According to r2SCAN, GaAs:Sn (F-43m, N_Sn = 8.1×10²⁰ cm⁻³, 3.7% of Ga sites) (non-SOC calculation, ordered array of neutral impurities, host at its undoped r2SCAN lattice constants) (remark: not checked against measurements) has a band velocity renormalization v/v_undoped at the Fermi surface (corrected for Brillouin-zone folding) of 0.98, an unfolded spectral weight at the Fermi wave vector kF of 91 %, a contribution of tin orbitals to the band on the Fermi surface (FS) of 8.3 % and a percentage contribution of the replaced atom to the undoped band at the Fermi level of 2.3 %.

According to PBEsol, O-doped wurtzite GaN with O on 12.5% of anion sites and charge-compensating vacancies on 4.17% of cation sites (σ = 0, Ga46N42O6 supercell, monodomain) (remark: the same calculation in r2SCAN+rVV10 missed its lab check) has a d33 of 3.0 pm/V, a d31 of -1.6 pm/V, a d15 of -3.6 pm/V and a substrate-clamped piezoelectric response d33,f along c of 2.23 pm/V.

According to r2SCAN, an O atom (bonded to 4 Ga; 2.66 Å from the defect) at an O vacancy holding two H (charge 0; as two H on metals; the missing O was bonded to 3 Ga; nearest metals Ga at 1.7 Å, Ga at 1.9 Å, Ga at 2.1 Å, Ga at 2.9 Å and Ga at 3.2 Å) in amorphous Ga2O3 (remark: such values missed their lab check; a learned potential made the glass) has a nuclear quadrupole coupling constant C_Q of ¹⁷O of 3.29 MHz and an electric-field-gradient (EFG) asymmetry η of 0.27.

At the HSE06 level, 6.25% Ce-substituted monoclinic ZrO2, P21/c, with dopant layers occupying successive neighbouring cation planes perpendicular to c of the polar phase (Zr30Ce2O64 supercell, zero stress) shows an εr^S (static, mean) of 20.0, a lowest eigenvalue of the clamped static dielectric tensor of 17.1, an intermediate principal value of the clamped static dielectric tensor of 20.7 and a largest principal low-frequency dielectric constant, clamped (fixed strain) of 22.3.

At the RPBE//rev-vdW-DF2 level, the reaction Al(CH3CH(CH2)CH3)2(N(CH3)2)* → Al(CH3CH(CH2)CH3)(N(CH3)2)* + CH3CH(CH2)CH3* on Al-terminated Al3Ti(110) (remark: this method puts whole depositions too far uphill) shows a ΔrE for separately adsorbed species of -0.52 eV.

At the HSE06-D3(BJ)//r2SCAN+rVV10 level, the reaction Hf(hfac)4* → Hf vacancy + Hf(hfac)4(g) at a top Hf atom (originally bonded to already come out onto the surface, 6.3 Å from its site, and has 6 F) on fluorinated (-111) facet of m-HfO2 carrying 18.3 F per square nanometre (with surface reconstruction, 1.31 nm² surface cell) (remark: not checked against measurements; crowded by its periodic images; the surface has many rebuilt forms, and lower ones may exist; the surface is metastable, as it has a lower form) shows an energy change on desorption of the etch product of 2.37 eV.

According to HSE06, tetragonal (P42/nmc) Hf0.25Zr0.75O2 with uncompensated vacancies on 4.69% of the O sites (stress-free, one quasi-random Zr24Hf8O61 cell) (remark: not checked against measurements) has a theoretical band gap (counting any defect levels) of 1.54 eV.

According to ωB97M-V/C-PCM//B3LYP-D4, Si–O bond scission in Si(OH)3-OSiH3, a molecular model of SiO2, via acidic hydrolysis with H3O⁺ in water (no further explicit waters, etchant at 1 mol/L, associative path) (remark: this method missed its lab check; with so few waters the separated reactants lie too high, so the etchant seems too reactive) has a G(reactant complex) − G(separated reactants) at 25 °C of -5.3 kJ/mol, a relative Gibbs energy of TS1 (Si-O formation, 25 °C, separated reactants taken as zero) of 51.3 kJ/mol, a free energy ΔG of the reaction intermediate referenced to infinitely separated reactants (adduct, 25 °C) of 30.6 kJ/mol, a Gibbs free energy of TS2 (Si–O bond cleavage) relative to the separated reactants at 25 °C of 46.9 kJ/mol and a relative Gibbs energy of the post-reaction complex (25 °C, separated reactants as zero) of 10.5 kJ/mol.

At the r2SCAN molecular dynamics level, the recoil ejection of SiCl from the surface of initially bare Si(100), with buckled dimers (p(2×2)), then modified (added Cl: 6.8 per nm²) (kick along the outward normal to the group SiCl as a whole, which has 3 Si-Si bonds to the surface and whose Si lies 1.94 Å below the highest atom, 1.18 nm² cell at 0 K, one trajectory after a recoil of 9.526 eV) shows a magnetic moment enclosed by the atom-centred spheres of the SiCl at a simulation time of 120.14 fs of 0.16 μB and a magnetic moment enclosed by the atom-centred spheres of the SiCl at a simulation time of 153.33 fs of 0.24 μB.

At the HSE06 level, Ti on La's site in hexagonal La2O3 (P-3m1) (in its lowest form at each charge) (remark: not checked against measurements) shows a hydrostatic strain-induced shift in formation energy for charge state q = +1 at ΔV/V = -1.5%, with EF at the valence band maximum of -6 meV, a hydrostatic strain-induced shift in formation energy for charge state q = +1 at ΔV/V = +1.5%, with EF at the valence band maximum of -13 meV, a change in defect formation energy at -2% biaxial strain in the (001) plane for charge state +1, with the Fermi level at the VBM of -344 meV, a change in defect formation energy at +2% biaxial strain in the (001) plane for charge state +1, with the Fermi level at the VBM of 312 meV, a formation energy at -1% strain under [100] uniaxial stress relative to the unstrained crystal, charge state +1, energetically most favourable orientation, Fermi level at the valence band maximum of 3 meV and a formation energy at +1% strain under [100] uniaxial stress relative to the unstrained crystal, charge state +1, energetically most favourable orientation, Fermi level at the valence band maximum of 38 meV.

According to ωB97M-V//ωB97X-D3(BJ), gaseous YH(OEt)2 (name: diethoxohydridoyttrium) has an E(cation//cation) − E(cation//neutral) of -0.60 eV and an energy change of the anion on relaxation from the neutral geometry of -0.23 eV.

According to HSE06, Al(i) in corundum (Al2O3) (charge 0, spin 1/2, about C3 symmetry, nucleus: O with 3 Al at 1.75 to 1.80 Å, 2.94 Å from the atom with the most spin, mean of 3 alike) (remark: the state is in doubt; the sign means little, as η is near 1) has a ¹⁷O quadrupole coupling constant of -3.44 MHz and an EFG asymmetry (Vxx − Vyy)/Vzz of 0.92.

At the transition-state theory on PBEsol with r2SCAN+rVV10's prefactor level, a lone Cu adatom on an Ta-doped Cu(100) surface (1/4 of top-layer sites substituted) (remark: not checked against measurements; the adatom is partly embedded, or the surface buckles under it; the added element's arrangement is assumed; the prefactor is assumed, and may be tenfold off) shows an atomic exchange rate per path, adatom with surface atom, at 25 °C of 4.3e+08 s⁻¹, an atomic exchange rate per path, adatom with surface atom, at 100 °C of 2.8e+09 s⁻¹, an atomic exchange rate per path, adatom with surface atom, at 250 °C of 2.3e+10 s⁻¹ and an atomic exchange rate per path, adatom with surface atom, at 400 °C of 7.3e+10 s⁻¹.

At the PBEsol ΔSCF on r2SCAN+rVV10 geometries level, a Zn atom (in C2H5O3Zn; bonded to O, and to 2 O of the surface) of the adsorbed product of the step O-ZnEt* + O3 → O-Zn(OOOEt)* (earlier: ZnEt2 binds at O-H and loses Et as C2H6) on hydroxylated w-ZnO(0001) with a bridging OH coverage of 5.6 nm⁻² (at a coverage of 0.92/nm²) (remark: its lab check passed, but had no case like this; the slab has an unscreened polarization field; the slab's own field lowers the top's lines by roughly 0.2 eV against the substrate's; the product may have lower forms) shows a Zn 2p3/2 binding energy shift relative to the substrate peak of 0.82 eV.

According to HSE06-D3(BJ)//r2SCAN+rVV10 with a ωB97M-V cluster correction, the etch step (*O)Si(OH)3 + H3PO4(g) → *OH + Si(OH)3(OPO(OH)2)(g) (H3PO4 breaking the last Si-O back bond; once the site has reacted with 2 H2O) on amorphous SiO2 with 4.1 OH per nm² (at the Si that starts bonded to O at 1.61, O at 1.61, O at 1.63 and O at 1.65 Å, whose 1.63 Å bond breaks, 1.45 nm² cell) (remark: not checked against measurements; one patch of a glass that a learned potential made; one site of one small amorphous model; the surface is metastable, as it has a lower form) has an adsorption energy E_ads before reaction (negative = exothermic) of -1.58 eV, an E(separated products) − E(separated reactants) of 0.44 eV, a relative energy of the adsorbed product state (separated reactants = 0) of -0.77 eV and an energy required to desorb the volatile reaction product of 1.22 eV.

At the ωB97M-V/SMD//B3LYP-D4 level, the aqueous cleavage of the Si-O bond of SiF3-OSiH3 (a cluster model of SiO2) by water (helped by ethylenediamine) (3 further explicit waters, etchant at 1 mol/L, associative path) (remark: this method missed its lab check; no saddle was found, so a constrained structure stands in for it; in ωB97M-V/SMD it lies below a neighboring minimum, so is no barrier from that side) shows a relative Gibbs energy of TS1 (Si-O bond forming and H transfer, 25 °C, separated reactants taken as zero) of 28.0 kJ/mol.

According to r2SCAN+rVV10, WZ Al0.75Sc0.25N(0001) between Zr-terminated ZrB2(0001) plates with no voltage across them (8 cation planes thick, ordered alloy with zigzag chains of the rarer cation, AlB2-type ZrB2 strained to fit the film, abrupt single-domain model, planes counted from the interface that the polarization points away from) (remark: not checked against measurements) has an out-of-plane polar off-centering of cations relative to anions in cation plane 7 of 0.59 angstrom and an out-of-plane polar off-centering of cations relative to anions in cation plane 8 of 0.58 angstrom.

According to r2SCAN with HSE06 band edges, Ti(i) in zinc blende CdS (growth conditions chosen to minimise the dopant's formation energy, Ti chemical potential -1.74 eV referenced to the element) (remark: a lower state may be missing; not checked against measurements) has a formation energy E_f of the defect with charge +2 for a Fermi level at the top of the valence band of -0.69 eV.

According to r2SCAN, a Ga atom (bonded to 4 O; 2.26 Å from the defect) at interstitial H (charge -1; as a hydroxyl; nearest metals Ga at 2.3 Å, Zn at 2.4 Å, In at 2.6 Å, Zn at 2.9 Å and In at 3.0 Å) in low-density amorphous structure of InGaZnO4 at 4.75 grams per cubic centimetre (remark: not checked against measurements; a learned potential made the glass; metals trap two of the electrons, and in HSE06 such forms are almost never as stable as charge +1; without the cell's charged background, about 0.2 eV higher per unit of positive charge; with the core hole its sign may differ) has an initial-state ΔBE(Ga 1s) vs. the Ga mean in the defect-free film of 0.29 eV and a Ga 1s BE shift (initial state only, same atom, defective minus pristine) of 0.18 eV.

At the scalar-relativistic r2SCAN level, the Y–W pair (neutral atoms, isolated) (lowest-lying electronic state obtained) shows an energy of the second-lowest electron configuration found relative to the lowest at r = 1.6 Å of 0.42 eV, an energy of the second-lowest electron configuration found relative to the lowest at r = 1.8 Å of 0.62 eV, an energy of the second-lowest electron configuration found relative to the lowest at r = 2 Å of 0.63 eV and an energy of the second-lowest electron configuration found relative to the lowest at r = 2.2 Å of 0.59 eV.

At the ωB97M-V//ωB97X-D3(BJ) level, the gas-phase dissociation SiCl2(PMe3) → SiCl(PMe3) + Cl (remark: not checked against measurements) shows a bond dissociation energy at 0 K of 4.32 eV.

According to PW6B95-D3(BJ)//ωB97X-D3(BJ), the pre-reactive complex for gas-phase ligand exchange between Ni(CH2CHCH2)2 and AlCl3 to form Ni(CH2CHCH2)Cl and Al(CH2CHCH2)Cl2 (S = 0) (remark: not checked against measurements) has a 298 K enthalpy referenced to the isolated reactants of -77.5 kJ/mol.

According to r2SCAN+rVV10, perovskite SrTiO3 with 1 Al for Ti and 1 Nb for Ti in 4 formula units (lowest arrangement found, stress-free, space group P4/m) (remark: not checked against measurements) has a relative contribution of O orbitals to the VB edge of 0.97, a normalised weight w_Ti at the conduction band edge of 0.57 and a normalised weight w_Nb at the conduction band edge of 0.39.

At the transition-state theory on optB88-vdW//r2SCAN+rVV10 level, the reaction SiMe3(NMe2) → SiMe3* + NMe2* (SiMe3(NMe2) = (dimethylamino)trimethylsilane) on H-covered Ru(0001) (1 ML, fcc sites) (supercell area 1.01 nm², p_gas = 10 Pa) (remark: r2SCAN+rVV10 missed its lab check on sticking probabilities; another reaction may be faster; the product can fall back, so it assumes a further step that takes 1 s; with estimated vibrations) shows a lg(r_net / s⁻¹) per site, competing pathways excluded, T = 150 °C of -21.5, a lg(r_net / s⁻¹) per site, competing pathways excluded, T = 250 °C of -20.0, a lg(r_net / s⁻¹) per site, competing pathways excluded, T = 350 °C of -18.9 and a lg(r_net / s⁻¹) per site, competing pathways excluded, T = 450 °C of -18.1.

At the r2SCAN level, an In atom (bonded to 4 O and 1 H; to 5 O without the defect; 2.00 Å from the defect) at an O vacancy holding one H (charge -1; as H on metal; the missing O was bonded to 2 In and 2 Zn; nearest metals Zn at 1.9 Å, In at 2.1 Å, In at 2.1 Å, Zn at 2.5 Å and In at 3.2 Å) in amorphous InGaZnO_x (In/Ga/Zn molar ratio 5/1/6) (remark: such values missed their lab check, which had only other elements; a learned potential made the glass; it may ionize in a larger cell; metals trap two of the electrons, and in HSE06 such forms are almost never as stable as charge +1) shows a ¹¹⁵In nuclear quadrupole coupling constant (C_Q) of -252 MHz and an electric-field-gradient (EFG) asymmetry η of 0.64.

At the a mean-field microkinetic model on rev-vdW-DF2 (worse than guessing on published processes) level, thermal atomic layer deposition of RhSi from Rh(CH2CHCH2)(CO)2, SiH4 and H2, in that order, on the silicon-terminated RhSi(011) surface (MnP structure, b < a < c) (doses: 10 Pa for 2 s then 100 Pa for 10 s then 100 Pa for 10 s, with 5 s purges) (remark: this model missed its lab check; growth from the precursor alone may be false; the model has no sink for the precursor's carbon, so any that stays limits growth; no sign that the precursor is stable; the precursor may go on decomposing, so the real window may end far lower; the film may be impure; a dose's limit may be the assumed depth at some temperatures) shows an upper edge of the ALD window within the scanned range of 50 to 400 °C of 325 °C.

According to TASK, hydrogen interstitial close to the amorphous Al2O3/amorphous InGa3Zn2O8 interface (0.6 Å from interface 1 in a-InGa3Zn2O8, bonded to 1 O for q = +1 and to 1 Zn for q = -1) (remark: one site in one model; one charge is only metastable; its depth differs with its charge; the same calculation in HSE06 missed its lab check) has a (+1/0) charge transition level above the VBM of amorphous InGa3Zn2O8 of 4.79 eV.

At the r2SCAN-D4//ωB97X-D3(BJ) level, gaseous RuOF⁻ (quintet, anion of: fluorooxoruthenium) (remark: a ground state's spin is unsure) shows a spin-state splitting E_triplet − E_quintet (no ZPE) of 0.26 eV.

At the r2SCAN+rVV10//rev-vdW-DF2 level, the reaction ScCp2Cl* + Al(CH3)3* → ScCp2* + Al(CH3)3Cl* on Al/Sc-terminated Al3Sc(111) (remark: this method puts whole depositions too far uphill; an adsorbate has partly split) shows a ΔrE for separately adsorbed species of 0.46 eV.

At the r2SCAN level, the fcc Ir(111)/NaCl-type HfN(001) (4 atomic layers)/fcc Ir(111) stack (bottom layer first, near-coincidence cell with 5, 3 and 5 surface unit cells, strain no more than 2.7%, twist angles between neighbouring crystals' close-packed directions θ1 = 14°, θ2 = 14°, parallel lead orientations (no twin)) (remark: an idealized interface) shows an interface spacing between the bottom Ir and HfN of 2.66 angstrom, a closest Ir-N approach between the lower Ir and the HfN of 3.19 angstrom and a closest Ir-Hf approach between the lower Ir and the HfN of 2.67 angstrom.

At the RPBE//rev-vdW-DF2 level, SiCl3 adsorbed on NiSi(111) exposing both Ni and Si atoms (remark: the same calculation in rev-vdW-DF2 missed its lab check) shows an energy of formation from HCl(g), SiH4(g) and H2(g) of -2.54 eV.

According to one-shot HSE06 on r2SCAN+rVV10 orbitals and geometries, a free-standing (111) slab of polar orthorhombic (Pca21) HfO2 with 8 cation layers (P along [001], double-sided H2O adsorption (4 per face) with 1 H⁺ removed at P+ and re-adsorbed at P−, all per 45 Å² cell) (remark: this method missed its lab check; some molecules are loosely bound and turn easily; sensitive to the arrangement of H; the k-mesh can miss a band edge) has a bulk-referenced ionization potential of the positively polarized surface of 7.08 eV and a depth of the bulk valence band maximum below the vacuum level of the negative polar face of 5.89 eV.